Calculated properties

| formula | space group | method | volume scaling exponent of the magnetic moment | bulk modulus under hydrostatic loading [GPa] |
|---|---|---|---|---|
| VWMoMn | #216 | r2SCAN meta-GGA | 3.70 | 171 |